Simulation summary

InGaAl2Sb4 (#111), Sn-on-In substitution, 1 in 6 by r2SCAN+SOC (remark: doubtful: it includes the strain energy of another functional's geometry) → ΔE_sub 0.39 eV
SrHfIr2Al (#119), Ta-on-Hf substitution, 1 in 5 by HSE06 → ΔE_sub 0.56 eV